1. monoclinic hafnium oxide in P2<sub>1</sub>/c, monoclinic, zirconium incorporated on the hafnium sublattice complexed with a vacancy on the oxygen sublattice (Zr<sub>Hf</sub>–V<sub>O</sub>), at the O site with 4 Hf neighbors (average distance 2.20 Å), spin moment 1 μB in the -1 charge state and 0 μB in the -2 charge state: HSE (remark: the spin is unsure; such energies were too low in their lab check) vertical absorption energy for exciting an electron from the defect at charge -2 to the conduction band 0.81 eV